Simulation summary

With r2SCAN, we obtain for a monoclinic Nb₂VC₂(201̄) slab (space group C2/m) (Nb-terminated, with NbC₂ beneath) a work function of 3.90 eV.
Calculations on the (10-10) surface of TaNb2B6 (space group P6/mmm) (ending in 2 B (out of 3 B) over 2 B (out of 3 B) and TaNb2) with r2SCAN yield a work function of 4.88 eV.
With r2SCAN+rVV10, we obtain for the (101) surface of YZrSb (space group I4/mmm) (ending in Y over Zr) a work function of 3.43 eV.
With r2SCAN, we obtain for an orthorhombic Ni₂GeSi(011) slab (space group Pmc2₁) (Si-terminated, with Si and 2 Ni beneath) a work function of 5.12 eV.
Calculations on a hexagonal Y₃Sc₃NiTe₂(0001) slab (space group P6̄2m) (Sc₃Te₂-terminated, with Y₃Ni beneath) with r2SCAN yield a work function of 3.36 eV.
With r2SCAN, we obtain for a hexagonal LiEu₄(CN₂)₃I₃(112̄1) slab (space group P6₃/mmc) (N-terminated, with I, Eu, N, LiC₂ (out of LiC₃), N, Eu, I, N and Eu₂I beneath) a work function of 2.92 eV.
With r2SCAN, we obtain for the (110) surface of TaCrMn (space group Imma) (ending in Ta over CrMn) a work function of 4.25 eV.
Calculations on an orthorhombic HfZr₂N(010) slab (space group Cmc2₁) (Zr-terminated, with Hf beneath) with r2SCAN yield a work function of 3.39 eV.
Calculations on the (001) surface of ZrRh4Zn2Ga (space group P4/mmm) (ending in ZnGa over 2 Rh) with r2SCAN yield a work function of 3.20 eV.
With r2SCAN, we obtain for a tetragonal Ca₅Mg₄Rh₄(100) slab (space group I4/m) (Ca-terminated, with Rh beneath) a work function of 2.87 eV.
Calculations on the (100) surface of Ca3Ni4Si4 (space group I-43m) (ending in 3 Ca over 2 Ni) with r2SCAN yield a work function of 2.95 eV.
With r2SCAN, we obtain for a tetragonal Dy₂CoGa₈(001) slab (space group P4/mmm) (terminated by 2 Ga, with DyGa beneath) a work function of 4.34 eV.
With r2SCAN, we obtain for the (100) surface of DyRhIn5 (space group P4/mmm) (ending in 3 In over DyRhIn2) a work function of 4.42 eV.
With r2SCAN, we obtain for the (0001) surface of Fe6Ge2Si (space group P-62m) (ending in Fe3Ge2 over Fe3Si) a work function of 4.44 eV.
Calculations on a rhombohedral Cr₃N₂(011̄2) slab (space group R3̄c) (terminated by a half layer of Cr, with N beneath) with r2SCAN yield a work function of 3.90 eV.
Calculations on the (011) surface of Y3Mg2Au3In (space group Amm2) (ending in Au over Mg) with r2SCAN yield a work function of 3.53 eV.
Calculations on the (111) surface of Ni2TaGa (space group Fm-3m) (ending in half a plane of Ga over Ni) with r2SCAN yield a work function of 4.88 eV.
Calculations on a tetragonal Cu₃PO₄(101) slab (space group I4̄2m) (O-terminated, with Cu beneath) with r2SCAN yield a work function of 5.54 eV.
With r2SCAN, we obtain for the (100) surface of ZrMnGe (space group Pnma) (ending in Zr over Mn) a work function of 2.95 eV.
With r2SCAN, we obtain for the (100) surface of Sc4Mg3Hf (space group P4/mmm) (ending in 4 Sc over Mg3Hf) a work function of 3.03 eV.
Calculations on a tetragonal YCr₄Al₈(100) slab (space group I4/mmm) (YAl₄-terminated, with Al beneath) with r2SCAN yield a work function of 4.26 eV.
With r2SCAN, we obtain for an orthorhombic Mn₄GaAl₃(001) slab (space group Pmmm) (MnAl-terminated, with MnAl and MnAl beneath) a work function of 4.56 eV.
With r2SCAN, we obtain for a half-Heusler MgPdSb(111) slab (Sb-terminated, with Pd beneath) a work function of 4.85 eV.
With r2SCAN, we obtain for an orthorhombic Zr₆GaC₄(021) slab (space group Cmcm) (terminated by a half layer of Zr, with ZrGa beneath) a work function of 3.36 eV.